formula  symmetry  case  method  remark  result  expt.
lead(II) bromide (PbBr₂)  P3̄m1, no. 164  two-dimensional (2D) nanosheet, 3 layers  PBE0@PBE  -  electron affinity 3.72 eV  -
orthorhombic barium fluoride  -  (010) surface plane, 6.2 Å film  PBE  -  surface energy 0.46 J/m²  BaF2 (Fm-3m): surface energy = 0.28 J/m² (experimental)
Hf₃ZrO₈  P1, no. 1  -  PBEsol  -  longitudinal speed of sound in a polycrystal 6.232 km/s; transverse speed of sound in a polycrystal 3.435 km/s; elastic Debye temperature 511.4 K  -
silicon-II  -  (001) surface plane, 10.5 Å film  SCC-DFTB (tight binding)  doubtful  density of states within about 0.2 eV of the Fermi level 0.461 states/eV per atom  -
TiGeSb  -  (100) thin film, about 7 Å thick  PBE  -  computed band gap 0.00 eV  -
MgZn₃Sn₂Ge₂N₈  P1, no. 1  -  PW91  doubtful: it includes the strain energy of another functional's geometry  formation energy -0.16 eV per atom  -
CdZn₂S₂Se  Imm2, no. 44  (100) surface plane, 7.9 Å film  PET-OMAD-S (machine-learned potential)  -  surface energy 0.40 J/m²  -
CsNa₄Ba  P6̄m2, no. 187  -  PET-MAD-S 1.6 (machine-learned potential)  -  bulk modulus 6 GPa  -
HfZrS₃Se  P3m1, no. 156  P atom occupying a Se lattice site (PSe), 1 in 4  PBE+D3(BJ)  doubtful  net spin moment of the cell 0.313 μB; largest spin moment on one atom 0.048 μB  -
LiHg3  P63/mmc  Mg substituting for Li, under +1.2% of biaxial strain in the (0001) plane, 25% Mg  PBEsol  doubtful  density of states within about 0.4 eV of the Fermi level 0.271 states/eV per atom  -
Ir2Pd  I4/mmm  neutral Pd vacancy, 27-atom cell, Pd-rich  PBE  -  formation energy 1.59 eV  -
cesium cadmium fluoride (CsCdF₃)  R3̄m, no. 166  under +3% of biaxial strain in the (111) plane (on the ordered crystal's own axes)  PBE  -  lattice constant a 6.640 Å; lattice constant c 7.686 Å  -